At the HSE06 level, the (100) surface of RbMgBi (P4/nmm) (9.9 Å film) shows a CBM depth below vacuum of 2.6 eV. According to r2SCAN+rVV10, an ordered Mg$_{0.5}$Zn$_{0.5}$O(100) slab (P4/nmm) (6.0-Å-thick slab) has a CBM depth below vacuum of 3.6 eV. At the r2SCAN level, a LiMgBN$_{2}$(100) slab (I$\bar{4}$m2) (3.8-Å-thick slab) shows a CBM depth below vacuum of 1.9 eV. At the HSE12s level, an ordered Cs$_{0.2}$Rb$_{0.8}$Br(001) slab (Immm) (12.2-Å-thick slab) shows a CBM depth below vacuum of 1.4 eV. At the PBEsol level, a LiBeN(001) slab (P2$_{1}$/c) (4.7-Å-thick slab) shows a CBM depth below vacuum of 4.0 eV. At the HSE06 level, a sheet of HfZrS4 shows a CBM depth below vacuum of 5.0 eV. According to r2SCAN, the (11-20) surface of BaOsF6 (R-3m) (7.5 Å film) has a CBM depth below vacuum of 4.9 eV. At the HSE06 level, the (100) surface of Zn4STe3 (I-42m) (11.8 Å film) shows a CBM depth below vacuum of 3.4 eV. According to r2SCAN, a CsCNSe(100) slab (Pnma) (8.1-Å-thick slab) has a CBM depth below vacuum of 1.1 eV. At the HSE06 level, the (101) surface of BaSr2Sc2O6 (I4/mmm) (12.0 Å film) shows a CBM depth below vacuum of 1.2 eV. At the WC level, the (110) surface of InGaSb2 (I-42d) (8.9 Å film) shows a CBM depth below vacuum of 3.8 eV. According to PBEsol, the (010) surface of GaAlB2P4 (Cm) (8.7 Å film) has a CBM depth below vacuum of 4.8 eV.